crystal & case & method & remark & result \\
\hline
hydroxylated α-Al2O3(0001) (15.3 bridging OH/nm²) & I atom (in HfI3; bonded to Hf; accepting an H bond from O; one of 3 alike) of the adsorbed product of the step O-H* + HfI4 → O-HfI3* + HI, surface concentration Γ = 0.73 nm⁻² & PBEsol ΔSCF on r2SCAN+rVV10 geometries & not checked against measurements; the product may have lower forms & core-level I 3d5/2 binding-energy shift (relative to I bonded to Hf in gaseous HfI4) -2.90 eV \\
(OH + H)/Si0.5Ge0.5(100) (Si–OH and Ge–H on each dimer, alternate sides of the row) & I atom (in H2ISi; bonded to Si; accepting an H bond from O) of reacted SiH2I2 (split into H2ISi (on Ge) and I (on Si)), surface concentration Γ = 0.82 nm⁻² & r2SCAN ΔSCF on r2SCAN+rVV10 geometries & not checked against measurements; one random arrangement of the alloy; other products may be lower & core-level I 3d5/2 binding-energy shift (relative to I bonded to Si in gaseous SiH2I2) -1.91 eV; initial-state part of the I 3d5/2 shift (relative to I bonded to Si in gaseous SiH2I2) -0.30 eV; final-state (screening) part of the I 3d5/2 shift (relative to I bonded to Si in gaseous SiH2I2) -1.61 eV \\